Calculated properties

Sr3Pt4Zn7 (space group C2/m) | DFT (r2SCAN) | mean Bader effective charge Q<sub>B</sub> of Sr: 1.38 e | mean Bader effective charge Q<sub>B</sub> of Pt: -1.34 e | mean Bader effective charge Q<sub>B</sub> of Zn: 0.17 e
Bi<sub>2</sub>GaSe<sub>4</sub>Cl (space group C2/m) | r²SCAN+rVV10 | mean Bader effective charge Q<sub>B</sub> of Bi: 1.23 e | mean Bader effective charge Q<sub>B</sub> of Ga: 1.13 e | mean Bader effective charge Q<sub>B</sub> of Se: -0.72 e | mean Bader effective charge Q<sub>B</sub> of Cl: -0.72 e
lanthanum magnesium indium germanide LaMgInGe<sub>2</sub> (space group P3m1) | DFT (r2SCAN) | mean Bader effective charge Q<sub>B</sub> of La: 1.54 e | mean Bader effective charge Q<sub>B</sub> of Mg: 1.54 e | mean Bader effective charge Q<sub>B</sub> of In: 0.19 e | mean Bader effective charge Q<sub>B</sub> of Ge: -1.63 e
VMoRu intermetallic (space group P4/nmm) | DFT (r2SCAN) | mean Bader effective charge Q<sub>B</sub> of V: 0.97 e | mean Bader effective charge Q<sub>B</sub> of Mo: -0.20 e | mean Bader effective charge Q<sub>B</sub> of Ru: -0.76 e
YAgAl<sub>2</sub> intermetallic (space group Cmcm) | DFT (r2SCAN) | mean Bader effective charge Q<sub>B</sub> of Y: 1.56 e | mean Bader effective charge Q<sub>B</sub> of Ag: -1.85 e | mean Bader effective charge Q<sub>B</sub> of Al: 0.14 e
UOBr4 (space group I4/m) | r²SCAN+rVV10 | mean Bader effective charge Q<sub>B</sub> of U: 2.56 e | mean Bader effective charge Q<sub>B</sub> of O: -1.02 e | mean Bader effective charge Q<sub>B</sub> of Br: -0.38 e
half-Heusler TiRhBi | DFT (r2SCAN) | mean Bader effective charge Q<sub>B</sub> of Ti: 1.43 e | mean Bader effective charge Q<sub>B</sub> of Rh: -1.29 e | mean Bader effective charge Q<sub>B</sub> of Bi: -0.14 e
barium indium antimonide Ba<sub>5</sub>In<sub>2</sub>Sb<sub>6</sub> (space group Pbam) | r²SCAN+rVV10 | mean Bader effective charge Q<sub>B</sub> of Ba: 1.30 e | mean Bader effective charge Q<sub>B</sub> of In: 0.32 e | mean Bader effective charge Q<sub>B</sub> of Sb: -1.19 e
Fe6Pd12Au (space group R-3) | DFT (r2SCAN) | mean Bader effective charge Q<sub>B</sub> of Fe: 0.68 e | mean Bader effective charge Q<sub>B</sub> of Pd: -0.32 e | mean Bader effective charge Q<sub>B</sub> of Au: -0.22 e
YMg<sub>2</sub>Zn<sub>2</sub> intermetallic (space group I4/mmm) | DFT (r2SCAN) | mean Bader effective charge Q<sub>B</sub> of Y: 1.62 e | mean Bader effective charge Q<sub>B</sub> of Mg: 1.34 e | mean Bader effective charge Q<sub>B</sub> of Zn: -2.15 e
Zn2In3 (space group P63/mmc) | DFT (r2SCAN) | mean Bader effective charge Q<sub>B</sub> of Zn: -0.22 e | mean Bader effective charge Q<sub>B</sub> of In: 0.14 e
AgAu<sub>5</sub>Ga<sub>2</sub> intermetallic (space group Immm) | DFT (r2SCAN) | mean Bader effective charge Q<sub>B</sub> of Ag: 0.22 e | mean Bader effective charge Q<sub>B</sub> of Au: -0.29 e | mean Bader effective charge Q<sub>B</sub> of Ga: 0.62 e